Calculated properties

[transition-state theory on r2SCAN+rVV10] a-SiO2 with a surface OH coverage of 4.1 per nm², reaction O-H* + SiH2(NEt2)2 → O-SiH(NEt2)2* + H2 (SiH2(NEt2)2 = bis(diethylamino)silane), 1.45 nm² supercell, gas pressure 10 Pa (remark: this method missed its lab check on sticking probabilities; one patch of a glass that a learned potential made; the adsorbed and transition states count from slightly different forms of the surface; the slab has a lower form; with estimated vibrations): log10 of the prefactor of the reaction from the adsorbed state in s⁻¹ (250 °C) = 11.5, log10 of the rate constant of the reaction from the adsorbed state in s⁻¹ (250 °C) = -1.7
[transition-state theory on r2SCAN+rVV10] amorphous Si3N4 with 4.3 NH2 and 4.3 NH per nm², reaction Mo(CO)6 → MoC6O6(NH2)* (in which the surface's Si-N bond parts, with what it took from the surface in brackets) at a full inhibitor layer of pivalic acid (bound by tBuCOOH + NH2* → C5H9O2* + NH3; 3.4 per nm²), 1.16 nm² cell, gas at 10 Pa (remark: not checked against measurements; from a constrained structure, not a true saddle; its edge-sharing tetrahedra may be unusually reactive; one patch of a glass that a learned potential made; the slab has a lower form; with estimated vibrations): log10 of the prefactor of the reaction from the adsorbed state in s⁻¹ (250 °C) = 12.2, log10 of the rate constant of the reaction from the adsorbed state in s⁻¹ (250 °C) = -35.5
[transition-state theory on r2SCAN+rVV10] bare W(110), reaction [C2H3O2]* + Mo(MeCp)(CO)2(NO) → [C2H3O2]Mo(MeCp)(CO)(NO)* + CO (Mo(MeCp)(CO)2(NO) = dicarbonyl(methylcyclopentadienyl)(nitrosyl)molybdenum) at a full inhibitor layer of acetic acid (bound by AcOH → C2H3O2* + ½ H2; 7.4 per nm²), less one molecule per cell,, 1.48 nm² cell, gas at 10 Pa (remark: not checked against measurements; an unconfirmed saddle; with estimated vibrations): log10 of the prefactor of the reaction from the adsorbed state in s⁻¹ (250 °C) = 8.9, log10 of the rate constant of the reaction from the adsorbed state in s⁻¹ (250 °C) = -12.2
[transition-state theory on r2SCAN+rVV10] bare Ru(0001) slab, reaction HfCp2Cl2 → Hf(C5H5)2Cl* + Cl* (HfCp2Cl2 = dichlorobis(cyclopentadienyl)hafnium) at a full inhibitor layer of acetic acid (bound by AcOH → C2H3O2* + ½ H2; 7.6 per nm²), 1.57 nm² supercell, gas pressure 10 Pa (remark: not checked against measurements; a surface atom is drawn up, over an unknown barrier; an inhibitor lifts off the surface, over an unknown barrier; from a constrained structure, not a true saddle; includes a rearrangement of the surface; the inhibitors move aside, over an unknown barrier; with estimated vibrations): log10 of the prefactor of the reaction from the adsorbed state in s⁻¹ (250 °C) = 11.6, log10 of the rate constant of the reaction from the adsorbed state in s⁻¹ (250 °C) = -29.7
[transition-state theory on r2SCAN+rVV10] a-HfO2 with a surface OH coverage of 6.7 per nm², reaction O-H* + HfCp(NMe2)3 → O-Hf(C5H5)(NMe2)2* + HNMe2 (HfCp(NMe2)3 = (cyclopentadienyl)tris(dimethylamido)hafnium) at a full inhibitor layer of pyrrole (bound by pyrrole + OH* → C4H4N* + H2O; 3.3 per nm²), 1.19 nm² supercell, gas pressure 10 Pa (remark: not checked against measurements; one patch of a glass that a learned potential made; with estimated vibrations): log10 of the prefactor of the reaction from the adsorbed state in s⁻¹ (250 °C) = 8.1, log10 of the rate constant of the reaction from the adsorbed state in s⁻¹ (250 °C) = -8.3
[transition-state theory on r2SCAN+rVV10] bare Cu(111) slab, reaction Hf(NMe2)4 → Hf(NMe2)3* + NMe2* (Hf(NMe2)4 = tetrakis(dimethylamido)hafnium) at a full inhibitor layer of hexanethiol (bound by HexSH → C6H13S* + ½ H2; 6.1 per nm²), less one molecule per cell,, 1.48 nm² supercell, gas pressure 10 Pa (remark: not checked against measurements; a surface atom is drawn up, over an unknown barrier; from a constrained structure, not a true saddle; its electronic state is in doubt; with estimated vibrations): log10 of the prefactor of the reaction from the adsorbed state in s⁻¹ (250 °C) = 9.9, log10 of the rate constant of the reaction from the adsorbed state in s⁻¹ (250 °C) = -33.9
[transition-state theory on r2SCAN+rVV10] a-Al2O3 with a surface OH coverage of 7.2 per nm², reaction MoF6 → MoF5* + F* at a full inhibitor layer of ethanol (bound by EtOH + OH* → C2H5O* + H2O; 5.4 per nm²), less one molecule per cell,, 1.11 nm² supercell, gas pressure 10 Pa (remark: not checked against measurements; one patch of a glass that a learned potential made; the slab has a lower form; with estimated vibrations): log10 of the prefactor of the reaction from the adsorbed state in s⁻¹ (400 °C) = 13.2, log10 of the rate constant of the reaction from the adsorbed state in s⁻¹ (400 °C) = 3.3